Computed values

We ran r²SCAN on intermetallic Co4Ni16OsPt19 (#87) and found that its density is 16.00 g/cm³, its energy above competing phases is 23 meV/atom, its cohesive energy is 5.34 eV/atom and its states at Fermi level is 0.89 per eV per atom.
When the copper antimonide Cu3Sb (#194) is calculated with r2SCAN+rVV10, the density is 9.04 g/cm³, the energy above competing phases is 80 meV/atom, the cohesive energy is 3.72 eV/atom and the states at Fermi level is 0.23 per eV per atom.
We ran r²SCAN on Mo2Nb3Si3C (#193) and found that its density is 7.46 g/cm³, its energy above competing phases is -14 meV/atom, its cohesive energy is 6.41 eV/atom and its states at Fermi level is 0.66 per eV per atom.
We ran r2SCAN+U on Mn11Sb2O14 (R-3m) and found that its density is 4.94 g/cm³ and its energy above competing phases is 103 meV/atom.
We ran r²SCAN on the magnesium mercury aluminum selenide Mg3HgAl4Se10 (#5) and found that its density is 4.15 g/cm³, its energy above competing phases is 16 meV/atom and its cohesive energy is 3.61 eV/atom.
We ran r²SCAN on smithsonite (ZnCO3) (#167) and found that its density is 4.46 g/cm³, its energy above competing phases is -100 meV/atom and its cohesive energy is 5.10 eV/atom. When it is measured, the density is 4.3 g/cm³ (smithsonite).
We ran r2SCAN+rVV10 on the lanthanum indium arsenide LaInAs2 (#156) and found that its density is 5.70 g/cm³, its energy above competing phases is 208 meV/atom and its cohesive energy is 4.14 eV/atom.
When the strontium aluminum oxide Sr12Al14O33 (#1) is calculated with r²SCAN, the density is 3.45 g/cm³, the energy above competing phases is 13 meV/atom and the cohesive energy is 6.07 eV/atom.
We ran r2SCAN+rVV10 on Zn2InNbN4 (I-42m) and found that its density is 6.25 g/cm³, its energy above competing phases is 10 meV/atom and its cohesive energy is 4.52 eV/atom.
When Hf15Sr16TeO48 (#1) is calculated with r2SCAN0, the density is 7.60 g/cm³ and the energy above competing phases is 25 meV/atom.
We ran r²SCAN on Ga2Zn5Mg6Sb2O18F2 (#82) and found that its density is 5.13 g/cm³, its energy above competing phases is 26 meV/atom and its cohesive energy is 4.59 eV/atom.
We ran r2SCAN+rVV10 on Pr7O8Te2 (#107) and found that its density is 6.13 g/cm³, its energy above competing phases is 111 meV/atom and its states at Fermi level is 0.14 per eV per atom.
When the gallium vanadium oxide GaVO4 (#63) is calculated with r2SCAN+U, the density is 4.46 g/cm³ and the energy above competing phases is -14 meV/atom.
We ran r²SCAN on Ti2CdN (R-3m) and found that its density is 6.46 g/cm³, its energy above competing phases is 21 meV/atom, its cohesive energy is 4.89 eV/atom and its states at Fermi level is 0.43 per eV per atom.
We ran r²SCAN on monoclinic In2Ge2O7 and found that its density is 5.66 g/cm³, its energy above competing phases is -5 meV/atom and its cohesive energy is 4.79 eV/atom.
When intermetallic Nb3Cu2Tl2 (#123) is calculated with r²SCAN, the density is 10.04 g/cm³, the energy above competing phases is 131 meV/atom, the cohesive energy is 4.34 eV/atom and the states at Fermi level is 0.58 per eV per atom.
We ran r²SCAN on AlSO4F (#2) and found that its density is 3.11 g/cm³, its energy above competing phases is -4 meV/atom and its cohesive energy is 5.03 eV/atom.
When intermetallic Ta2ReAl3 (#194) is calculated with r²SCAN, the density is 11.19 g/cm³, the energy above competing phases is 57 meV/atom, the cohesive energy is 6.06 eV/atom and the states at Fermi level is 0.32 per eV per atom.
We ran PBEsol on the zirconium lead boride Zr2PbB2 (#187) and found that its density is 8.98 g/cm³, its energy above competing phases is -3 meV/atom and its states at Fermi level is 0.23 per eV per atom.
When intermetallic Mg2PdCu (#225) is calculated with r²SCAN, the density is 5.86 g/cm³, the energy above competing phases is 35 meV/atom, the cohesive energy is 3.24 eV/atom and the states at Fermi level is 0.32 per eV per atom.
We ran r²SCAN on NiMg3Si4P8 (#5) and found that its density is 2.55 g/cm³, its energy above competing phases is 72 meV/atom and its cohesive energy is 3.89 eV/atom.
When intermetallic Ti2Ir2PtZn (#65) is calculated with r²SCAN, the density is 13.99 g/cm³, the energy above competing phases is 84 meV/atom, the cohesive energy is 5.93 eV/atom and the states at Fermi level is 0.69 per eV per atom.
When LaCoGe (P4/nmm) (no spin) is calculated with r²SCAN, the density is 7.25 g/cm³, the cohesive energy is 4.72 eV/atom and the states at Fermi level is 0.732 per eV per atom.
We ran r²SCAN on Os2Ga5Si (Pnnm) and found that its density is 8.95 g/cm³, its energy above competing phases is 120 meV/atom, its cohesive energy is 4.58 eV/atom and its states at Fermi level is 0.55 per eV per atom.
When MgTlLi2SbSe4 (#160) is calculated with r2SCAN+rVV10, the density is 5.24 g/cm³, the energy above competing phases is 38 meV/atom and the cohesive energy is 3.27 eV/atom.
We ran r²SCAN on CuAl2-type FeGe2 and found that its density is 7.77 g/cm³, its energy above competing phases is 130 meV/atom, its cohesive energy is 4.05 eV/atom and its states at Fermi level is 0.15 per eV per atom. In the lab, it shows a density of 7.7 g/cm³ (tetragonal).
We ran r2SCAN+rVV10 on Y2Se3 (C2/m) and found that its density is 4.85 g/cm³, its energy above competing phases is 53 meV/atom and its cohesive energy is 5.50 eV/atom. In experiments on Y2Se3 (Fddd), the density is 5.13 g/cm³.
We ran r2SCAN+U+rVV10 on Mn2Se4O13 (#147) and found that its density is 4.32 g/cm³ and its energy above competing phases is 145 meV/atom.
When AlCuSiSe4 (#82) is calculated with r²SCAN, the density is 4.43 g/cm³, the energy above competing phases is 9 meV/atom and the cohesive energy is 3.83 eV/atom. When AlCuSiSe4 (tetragonal) is measured, the density is 4.23 g/cm³.
When NH4Cd2ClF4 (#62) is calculated with r²SCAN, the density is 4.25 g/cm³, the energy above competing phases is 12 meV/atom and the cohesive energy is 3.32 eV/atom.
We ran r²SCAN on the lead indium ruthenium oxide Pb3InRu4O14 (#5) (no spin) and found that its density is 8.36 g/cm³, its cohesive energy is 4.69 eV/atom and its states at Fermi level is 0.635 per eV per atom.
We ran r2SCAN+rVV10 on Cu2CdSiS4 (I-4) and found that its density is 4.34 g/cm³, its energy above competing phases is 22 meV/atom and its cohesive energy is 3.95 eV/atom. Experimentally, Cu2CdSiS4 (orthorhombic, Pmn21) has a density of 4.27 g/cm³ (X-ray density).